{"compound": "gaseous FeBr", "system": "name: iron monobromide", "method": "ωB97M-V//ωB97X-D3(BJ)", "remark": "a ground state's spin is unsure", "proportion of Fe 4s character in the vertically ionised molecular orbital [%]": 71, "proportion of Br 4p character in the vertically ionised molecular orbital [%]": 15, "proportion of the orbital vacated on vertical ionisation lying outside the occupied shells of the free atoms [%]": 12, "root-mean-square orbital radius r_rms of the electron removed by vertical ionization [Å]": 1.9}
{"compound": "gaseous FeF", "system": "name: iron monofluoride", "method": "ωB97M-V//ωB97X-D3(BJ)", "remark": "a ground state's spin is unsure", "proportion of Fe 4s character in the vertically ionised molecular orbital [%]": 78, "proportion of F 2p character in the vertically ionised molecular orbital [%]": 5, "proportion of the orbital vacated on vertical ionisation lying outside the occupied shells of the free atoms [%]": 13, "root-mean-square orbital radius r_rms of the electron removed by vertical ionization [Å]": 1.6}